Calculated properties

At the transition-state theory on r2SCAN+rVV10 level, the reaction [C2H3O2]* + Ru(tmm)(CO)3 → [C2H3O2]Ru(tmm)(CO)2* + CO (Ru(tmm)(CO)3 = tricarbonyl(trimethylenemethane)ruthenium) at a full inhibitor layer of acetic acid (bound by AcOH → C2H3O2* + ½ H2; 7.4 per nm²), less one molecule per cell, on clean W(110) surface (1.48 nm² cell, gas at 10 Pa) (remark: not checked against measurements; a lower path may exist; an unconfirmed saddle; with estimated vibrations) shows a base-10 logarithm of the per-site net rate in s⁻¹ at 150 °C, assuming no competing reactions of -26.1, a base-10 logarithm of the per-site net rate in s⁻¹ at 250 °C, assuming no competing reactions of -21.8 and a base-10 logarithm of the per-site net rate in s⁻¹ at 350 °C, assuming no competing reactions of -18.8. According to transition-state theory on HSE06-D3(BJ)//r2SCAN+rVV10, the reaction O-H* + Mo(NtBu)2(NMe2)2 → O-Mo(NtBu)(NHtBu)(NMe2)2* (Mo(NtBu)2(NMe2)2 = bis(tert-butylimido)bis(dimethylamido)molybdenum) on amorphous Al2O3 film surface with an areal OH density of 7.2/nm² (2.22 nm² cell, gas at 10 Pa) (remark: r2SCAN+rVV10 missed its lab check on sticking probabilities; a lower path may exist; a proton moves first, over the path's highest saddle; includes a surface proton's move; one patch of a glass that a learned potential made; the product can fall back, so it assumes a further step that takes 1 s; the product is barely a minimum; the slab has a lower form) has a base-10 logarithm of the per-site net rate in s⁻¹ at 150 °C, assuming no competing reactions of -1.1, a base-10 logarithm of the per-site net rate in s⁻¹ at 250 °C, assuming no competing reactions of -4.7, a base-10 logarithm of the per-site net rate in s⁻¹ at 350 °C, assuming no competing reactions of -7.2 and a base-10 logarithm of the per-site net rate in s⁻¹ at 450 °C, assuming no competing reactions of -9.1. At the transition-state theory on optB88-vdW//r2SCAN+rVV10 level, the reaction [C4H10O3P]H* + HfI4 → [C4H10O3P]HfI3* + HI at a full inhibitor layer of butylphosphonic acid (bound by BuPO3H2 → PC4H10O3* + ½ H2; 5.7 per nm²) on clean Ru(0001) surface (1.57 nm² cell, gas at 10 Pa) (remark: not checked against measurements; from a constrained structure, not a true saddle; the final products' energy is unknown; the reference layer relaxed to a lower form; with estimated vibrations) shows a base-10 logarithm of the per-site net rate in s⁻¹ at 150 °C, assuming no competing reactions of -42.2, a base-10 logarithm of the per-site net rate in s⁻¹ at 250 °C, assuming no competing reactions of -34.5 and a base-10 logarithm of the per-site net rate in s⁻¹ at 350 °C, assuming no competing reactions of -29.2. According to transition-state theory on optB88-vdW//r2SCAN+rVV10, the reaction C2H2N3* + H2 → triazole + H* at a full inhibitor layer of 1,2,4-triazole (bound by triazole + OH* → C2H2N3* + H2O; 3.4 per nm²) on amorphous SiO2 film surface with an areal OH density of 4.1/nm² (1.45 nm² cell, gas at 10 Pa) (remark: r2SCAN+rVV10 missed its lab check on layers' densities and losses; one patch of a glass that a learned potential made; the loss may only thin the layer; the slab has a lower form) has a base-10 logarithm of the per-site net rate in s⁻¹ at 150 °C, assuming no competing reactions of -13.9, a base-10 logarithm of the per-site net rate in s⁻¹ at 250 °C, assuming no competing reactions of -10.8, a base-10 logarithm of the per-site net rate in s⁻¹ at 350 °C, assuming no competing reactions of -8.7 and a base-10 logarithm of the per-site net rate in s⁻¹ at 450 °C, assuming no competing reactions of -7.1. At the transition-state theory on HSE06-D3(BJ)//r2SCAN+rVV10 level, the reaction Mo(CO)5* + H2 → Mo(CO)4(H2)* + CO on hydroxylated monoclinic ZrO2(-111), with 4.5 bridging OH per nm², carrying the product of Mo(CO)6 → Mo(CO)5* + CO (1.33 nm² cell, gas at 10 Pa) (remark: not checked against measurements; the ligand could probably leave far faster unaided) shows a base-10 logarithm of the per-site net rate in s⁻¹ at 150 °C, assuming no competing reactions of -6.6, a base-10 logarithm of the per-site net rate in s⁻¹ at 250 °C, assuming no competing reactions of -4.4, a base-10 logarithm of the per-site net rate in s⁻¹ at 350 °C, assuming no competing reactions of -3.0 and a base-10 logarithm of the per-site net rate in s⁻¹ at 450 °C, assuming no competing reactions of -1.9. At the transition-state theory on r2SCAN+rVV10 level, the reaction C2H2N3* + H2 → triazole + H* at a full inhibitor layer of 1,2,4-triazole (bound by triazole + NH2* → C2H2N3* + NH3; 3.4 per nm²) on amorphous Si3N4 film surface with NH2 and NH site densities of 4.3 and 4.3 nm⁻², respectively (1.16 nm² cell, gas at 10 Pa) (remark: this method missed its lab check on layers' densities and losses; its edge-sharing tetrahedra may be unusually reactive; one patch of a glass that a learned potential made; the loss may only thin the layer; the slab has a lower form) shows a base-10 logarithm of the per-site net rate in s⁻¹ at 150 °C, assuming no competing reactions of -31.3, a base-10 logarithm of the per-site net rate in s⁻¹ at 250 °C, assuming no competing reactions of -24.5, a base-10 logarithm of the per-site net rate in s⁻¹ at 350 °C, assuming no competing reactions of -19.8 and a base-10 logarithm of the per-site net rate in s⁻¹ at 450 °C, assuming no competing reactions of -16.4. According to transition-state theory on r2SCAN+rVV10, the reaction [C2H3O2]* + MoO2Cl2 → Cl* + [C2H3O2]MoO2Cl* at a full inhibitor layer of acetic acid (bound by AcOH → C2H3O2* + ½ H2; 5.6 per nm²) on bare (100) face of TiN (1.78 nm² cell, gas at 10 Pa) (remark: not checked against measurements; from a constrained structure, not a true saddle; in the adsorbed product the ligand only bridges to the surface; the adsorbed precursor is ionized, so this holds only at about one per cell; the product can fall back, so it assumes a further step that takes 1 s; with estimated vibrations) has a base-10 logarithm of the per-site net rate in s⁻¹ at 250 °C, assuming no competing reactions of -14.0, a base-10 logarithm of the per-site net rate in s⁻¹ at 400 °C, assuming no competing reactions of -14.3 and a base-10 logarithm of the per-site net rate in s⁻¹ at 550 °C, assuming no competing reactions of -14.4. At the transition-state theory on HSE06-D3(BJ)//r2SCAN+rVV10 level, the reaction [C2H3O2]* + Hf(MeCp)2Me2 → Me* + [C2H3O2]Hf(MeCp)2Me* (Hf(MeCp)2Me2 = dimethylbis(methylcyclopentadienyl)hafnium) at a full inhibitor layer of acetic acid (bound by AcOH + OH* → C2H3O2* + H2O; 6.7 per nm²) on amorphous HfO2 film surface with an areal OH density of 6.7/nm² (1.19 nm² cell, gas at 10 Pa) (remark: not checked against measurements; from a constrained structure, not a true saddle; one patch of a glass that a learned potential made; other bonds change too; the product can fall back, so it assumes a further step that takes 1 s; with estimated vibrations) shows a base-10 logarithm of the per-site net rate in s⁻¹ at 150 °C, assuming no competing reactions of -27.2, a base-10 logarithm of the per-site net rate in s⁻¹ at 250 °C, assuming no competing reactions of -25.1 and a base-10 logarithm of the per-site net rate in s⁻¹ at 350 °C, assuming no competing reactions of -23.7. At the transition-state theory on r2SCAN+rVV10 level, the reaction RuO4 → RuO3* + O* at a full inhibitor layer of CF3COOH (bound by CF3COOH → C2O2F3* + ½ H2; 6.1 per nm²), less one molecule per cell, on clean Cu(111) surface (1.48 nm² cell, gas at 10 Pa) (remark: not checked against measurements; the inhibitors move aside, over an unknown barrier; the product can fall back, so it assumes a further step that takes 1 s; with estimated vibrations) shows a base-10 logarithm of the per-site net rate in s⁻¹ at 150 °C, assuming no competing reactions of -7.4, a base-10 logarithm of the per-site net rate in s⁻¹ at 250 °C, assuming no competing reactions of -5.8 and a base-10 logarithm of the per-site net rate in s⁻¹ at 350 °C, assuming no competing reactions of -4.8. At the transition-state theory on r2SCAN+rVV10 level, the reaction Mo(PhEt)2 → Mo(PhEt)* + PhEt* (Mo(PhEt)2 = bis(ethylbenzene)molybdenum) at a full inhibitor layer of 3-hexyne (bound by hexyne → C6H9* + ½ H2; 3.3 per nm²) on clean Mo(110) surface (1.54 nm² cell, gas at 10 Pa) (remark: not checked against measurements; a structure isn't fully relaxed; a surface atom is drawn up, over an unknown barrier; from a constrained structure, not a true saddle; its electronic state is in doubt; the final products' energy is unknown; the inhibitors move aside, over an unknown barrier; with estimated vibrations) shows a base-10 logarithm of the per-site net rate in s⁻¹ at 150 °C, assuming no competing reactions of -94.0, a base-10 logarithm of the per-site net rate in s⁻¹ at 250 °C, assuming no competing reactions of -76.2 and a base-10 logarithm of the per-site net rate in s⁻¹ at 350 °C, assuming no competing reactions of -64.1. According to transition-state theory on rev-vdW-DF2//r2SCAN+rVV10, the reaction O-[C3H9Si]* + MoCl5 → O-MoCl4* + [C3H9Si]Cl at a full inhibitor layer of (dimethylamino)trimethylsilane (bound by SiMe3(NMe2) + H* → SiC3H9* + C2H7N; 2.5 per nm²) on amorphous Si2N2O with 1.7 NH2, 3.4 OH and 3.4 NH per nm² (1.18 nm² cell, gas at 10 Pa) (remark: not checked against measurements; from a constrained structure, not a true saddle; its edge-sharing tetrahedra may be unusually reactive; one patch of a glass that a learned potential made; the slab has a lower form; with estimated vibrations) has a base-10 logarithm of the per-site net rate in s⁻¹ at 250 °C, assuming no competing reactions of -17.9, a base-10 logarithm of the per-site net rate in s⁻¹ at 400 °C, assuming no competing reactions of -14.6 and a base-10 logarithm of the per-site net rate in s⁻¹ at 550 °C, assuming no competing reactions of -12.5.